Calculated properties

When O atoms dispersed at random in the lattice interstices of Co2Si [Pnma, #62] (3.1 defects per 100 lattice sites, initialized ferromagnetically, no phonons, orientationally averaged) is calculated with PBEsol + Kubo-Greenwood (remark: not checked against measurements; may be somewhat high, as the method gives the perfect crystal a resistivity too; unreliable and perhaps mostly an artifact, as the method gives even the perfect crystal a sizable resistivity; the host has few or slow carriers, so it may be off severalfold; any ferromagnetism of this host is weak, and may not be real), the ρ_0↑ (↑ = spin parallel to the starting moments) is 200 uOhm cm and the ρ_0↓ (↓ = spin antiparallel to the starting moments) is 350 uOhm cm.